Computed values

1. Cs₂AgAuTiS₄ in C222: hybrid DFT (HSE06) (remark: doubtful: it includes the strain energy of another functional's geometry) energy of mixing from Cs2Ag2TiS4 and Cs2Au2TiS4 in the C222 structure 1.120 meV/atom